[GLLB-SC] 4H-zinc sulfide, (0001) biaxial strain, ε = -1.5%: computed minimum direct band gap = 3.535 eV; vs experimental value: unstrained ZnS (4H, P63mc): band gap = 3.85 eV